{"compound": "TiPtNi₂", "space_group": "P4/mmm", "method": "HSE06", "C13 [GPa]": 171.9, "C33 [GPa]": 327.9, "C44 [GPa]": 146.0, "polycrystalline Poisson's ratio ν (Hill average)": 0.287, "polycrystalline longitudinal sound velocity [km/s]": 5.665, "transverse acoustic velocity vT in polycrystalline form [km/s]": 3.096}
{"compound": "AuSn₂In", "space_group": "P4/mmm", "method": "PBEsol", "C13 [GPa]": 66.96, "C33 [GPa]": 72.96, "C44 [GPa]": 14.45, "polycrystalline Poisson's ratio ν (Hill average)": 0.451, "polycrystalline longitudinal sound velocity [km/s]": 2.836, "transverse acoustic velocity vT in polycrystalline form [km/s]": 0.848}
{"compound": "ZnScS₂", "space_group": "R3̄m", "method": "HISS", "C13 [GPa]": 18.96, "C33 [GPa]": 165.7, "C44 [GPa]": 28.52, "polycrystalline Poisson's ratio ν (Hill average)": 0.238, "polycrystalline longitudinal sound velocity [km/s]": 5.447, "transverse acoustic velocity vT in polycrystalline form [km/s]": 3.194}
{"compound": "InGaAl3As5", "space_group": "R3m", "method": "PBEsol", "C13 [GPa]": 35.83, "C33 [GPa]": 134.4, "C44 [GPa]": 32.41, "polycrystalline Poisson's ratio ν (Hill average)": 0.269, "calculated Vickers hardness (empirical relation) [GPa]": 5.571, "polycrystalline longitudinal sound velocity [km/s]": 5.116}